Computed values

- CsCrAs (P4/nmm): DFT (r2SCAN) ΔHf -0.44 eV/atom
- CaRu₂As₂ (I4/mmm): r2SCAN+rVV10 calculated VBM–CBM gap 0.00 eV
- Li₄Ag₂In (P2/m): r2SCAN+rVV10 magnetization M 0.00 μB per atom
- Rb₃BP₂ (C2/c): hybrid DFT (HSE06) calculated direct gap Eg^dir 2.25 eV
- CaMgP₂Se₆ (Pc): r2SCAN+rVV10 calculated direct gap Eg^dir 2.53 eV
- CrTiN₂ (I4₁/amd): DFT (r2SCAN) ΔHf -1.37 eV/atom
- MnCrO₄ (P2/c): r2SCAN+U highest magnetic moment on any atom 2.70 Bohr magnetons, magnetic polarization J 1.05 T, magnitude of the spin polarization at the Fermi level 100 %, min(E_non-FM) − EFM 10 meV per magnetic atom [experiment: Mn0.5Cr0.5O2 (alloy, orthorhombically distorted rutile, CaCl2 type, Pnnm): saturation moment per atom = 0.107 μB]
- Rb₄BiBr₃ (P3₁21): r2SCAN+rVV10 density ρ 4.48 g/cc, cohesive energy per atom 2.84 eV/atom